## initially bare rutile SnO2(110), after adsorbing 0.8 HF per nm², reaction HF(g) → HF(surface, split or whole), 1.29 nm² cell
rev-vdW-DF2//r²SCAN+rVV10 results
remark: not checked against measurements; sensitive to the slab's thickness
cumulative average reaction energy up to this coverage, starting from zero: -1.93 eV

## surface reaction Al(CH$_{3}$)$_{2}$Cl* + ZrCl$_{4}$* → Al(CH$_{3}$)$_{2}$Cl$_{2}$* + ZrCl$_{3}$* on Al-terminated D0_23-ZrAl$_{3}$(110)
rev-vdW-DF2 results
remark: the saddle is only one stage's, and another may be higher; DFT didn't follow the whole path
r(Zr···Cl) of the scissile bond in the transition structure: 3.28 Å
d(Al–Cl) at the transition state for the incipient bond: 2.31 Å
magnitude of the TS imaginary frequency with the slab atoms held fixed: 64 1/cm
q$_{Bader}$(ads) at the TS: -1.67 e
ZPE difference between transition state and initial state: -0.01 eV

## amorphous In-Zn mixed oxide with a molar In-to-Zn ratio of 2:1, O atom (of a hydroxyl; neighbours Zn at 2.02 Å (which has 4 O), Zn at 2.09 Å (4 O), In at 2.33 Å (6 O); H at 0.967 Å; 0.97 Å from the defect) at interstitial H (charge +1; as a hydroxyl; nearest metals Zn at 2.4 Å, Zn at 2.5 Å, Zn at 2.5 Å, In at 2.8 Å and Zn at 2.9 Å)
r²SCAN results
remark: not checked against measurements; a learned potential made the glass; without the cell's charged background, about 0.2 eV higher per unit of positive charge; with the core hole its sign may differ
initial-state ΔBE(O 1s) vs. the O mean in the defect-free film: 1.11 eV
change in the atom's initial-state O 1s binding energy on introducing the defect: 1.92 eV

## hexagonal GaN, tin–sulfur defect pair (Sn$_\text{Ga}$–S$_\text{N}$), net spin 0 μB at charge +2 and 1 μB at charge +1, in a metastable form at charge +2
HISS results
remark: the pair isn't bound at some charges; such values missed their lab check
vertical photoionisation energy for electron release from charge state +1: 1.58 eV
E$_{em}$ for hole capture at q = +1 (vertical, if radiative): 2.48 eV

## H_O in the TiN(001)/a-HfO$_{2}$/TiN(001) stack, 1.8 Å from the electrode's outer plane at interface 1, at a site bonded to 2 Hf + 1 Ti, 8.6×10¹³ per cm²
LAK results
remark: one site in one model
change in the electrode's Bader electron count caused by the defect: 0.49
q$_{B}$(H), the net Bader charge: -0.67 e

## Si2Cl6 adsorbed on Ni/Si-terminated NiSi(111) precovered with 5.2 Cl per nm², 1.16 nm² cell
rev-vdW-DF2 results
remark: this method missed its lab check on clean surfaces
ΔE$_{ads}$ (negative for stable adsorption): -0.47 eV
adsorption energy difference from the bare surface (positive if weaker): 0.07 eV

## a-ZrF$_{4}$, reaction Zr* + 4 F* + TMEDA(g) → Zr vacancy + ZrF4(TMEDA)(g) (TMEDA = tetramethylethylenediamine) at a top Zr atom (originally bonded to 6 F), 1.39 nm² cell
ωB97M-V//r²SCAN+rVV10 results
remark: not checked against measurements; one site of one small amorphous model
overall energy of reaction per atom etched: 0.90 eV

## rutile GeO$_{2}$, germanium-site scandium (Sc$_\text{Ge}$)
DD-RSH-CAM results
remark: a further charge may be stable; this method missed its lab check
most positive stable charge state: 1 e
minimum stable charge q$_{min}$: -1 e

## amorphous In-Ga-Zn oxide (In:Ga:Zn = 10:1:1), O atom (bonded to 4 In; 3.44 Å from the defect) at an O vacancy (charge +2; the missing O was bonded to 2 In and 1 Zn; nearest metals Zn at 1.7 Å, In at 2.5 Å, In at 2.6 Å, In at 3.4 Å and In at 3.5 Å)
HSE06 on r²SCAN geometries results
remark: such values missed their lab check; a learned potential made the glass; the sign means little, as η is near 1
nuclear quadrupole coupling constant C_Q of ¹⁷O: -1.98 MHz

## In-Ga-Zn oxide (amorphous, 3:1:1 metal atomic ratio), O atom (bonded to 1 In and 2 Ga; 3.94 Å from the defect) at an O vacancy holding one H (charge +1; as H on metal; the missing O was bonded to 1 In and 2 Ga; nearest metals Ga at 1.9 Å, Ga at 2.2 Å, In at 2.8 Å, In at 3.4 Å and In at 3.5 Å)
r²SCAN results
remark: such values missed their lab check; a learned potential made the glass
nuclear quadrupole coupling constant C_Q of ¹⁷O: 3.97 MHz
electric-field-gradient (EFG) asymmetry η: 0.85

## monoclinic HfO2 (space group P21/c), Nb on Hf's site next to Si on Hf's site, charge -1, spin 1, about C1 symmetry
DD-PBE0 on HSE06 geometries results
integrated spin density summed over all Hf sites: 0.10 electrons
integrated spin density summed over all Nb sites: 1.46 electrons
integrated spin density summed over all O sites: 0.42 electrons
integrated spin density summed over all Si sites: 0.02 electrons

## elementary step CpAl(CH$_{3}$CH(CH$_{2}$)CH$_{3}$)2* → CpAl(CH$_{3}$CH(CH$_{2}$)CH$_{3}$)* + CH$_{3}$CH(CH$_{2}$)CH$_{3}$* over RhAl(110) with mixed Al/Rh termination
harmonic transition-state theory on optB88-vdW//rev-vdW-DF2 results
remark: the same calculation in rev-vdW-DF2 missed its lab check on barriers; an adsorbate's ring lies on the surface, and has nearly left its metal
decadic logarithm of the forward rate coefficient in s⁻¹ at 200 °C: 6.0
decadic logarithm of the forward rate coefficient in s⁻¹ at 300 °C: 7.0
decadic logarithm of the forward rate coefficient in s⁻¹ at 400 °C: 7.8
log10 of the reverse reaction rate per site in s⁻¹ at unit coverages and 300 °C: 6.0

## parallel bilayer of WSi$_{2}$N$_{4}$ sliding from AbBcBbA BcCaCcB to AbBcBbA CaAbAaC stacking, under a vertical pressure of 2 GPa, sites lettered from the bottom, anions in capitals
rev-vdW-DF2 results
remark: the same calculation in r2SCAN+rVV10 missed its lab check
shear domain wall width (Frenkel-Kontorova model): 5.87 nm

## reaction of SiCl$_{4}$ with CH$_{3}$SH to form SiCl$_{3}$SCH$_{3}$ and HCl in the gas phase
transition-state theory with Eckart tunneling on PW6B95-D3(BJ)//ωB97X-D3(BJ) results
remark: the same calculation in ωB97M-V missed its lab check on rates
log10 of the bimolecular rate constant in cm³/(molecule·s) at 100 °C (high-pressure limit): -31.3
log10 of the bimolecular rate constant in cm³/(molecule·s) at 200 °C (high-pressure limit): -27.6
log10 of the bimolecular rate constant in cm³/(molecule·s) at 300 °C (high-pressure limit): -25.2
log10 of the bimolecular rate constant in cm³/(molecule·s) at 400 °C (high-pressure limit): -23.5

## O_i near the a-Hf$_{0.5}$Zr$_{0.5}$O$_{2}$/a-SiO$_{2}$ interface, 4.0 Å into the amorphous Hf0.5Zr0.5O2 from interface 1, bonded to 3 Hf + 1 O at charge +2, bonded to 1 Hf + 1 Si at charge -2
HSE06 results
remark: one site in one model; the defect moves or rebonds away from this site
net spin polarization N↑ − N↓ in charge state +1: 1 μ_B
shortest bond length of the O atom, to Hf, charge state +1: 2.250 Å
IAO-based partial atomic charge on O at total charge +1: -0.49 e
largest Hirshfeld-projected spin on any one atom, an O atom, charge state +1: 0.78 μ_B

## amorphous La2Si2O7, one He atom, at one cell's bottleneck, in a ring of 2 La, 2 Si and 4 O atoms, centred 1.91 Å from the nearest atom of the undisturbed glass, closest contact He to O 2.24 Å
r²SCAN+rVV10 results
remark: a learned potential made the glass
hopping distance for the barrier crossing: 3.7 Å
largest net host-atom displacement for the hop across the barrier: 0.9 Å
saddle-point energy of that single hop relative to its higher-energy endpoint (lower-precision settings): 0.29 eV
diffusion barrier of that individual hop from its more stable site, with coarser settings: 0.83 eV